DFT results

Q: What does DFT (r2SCAN) give for the (112) surface of Ba3GaO5 (space group I4/mcm)?
A: The surface energy is 0.7 J/m².

Q: What does DFT (r2SCAN) give for Fe4NaB4 (space group P42/n, #86)?
A: The net moment is 0.0 μB per atom.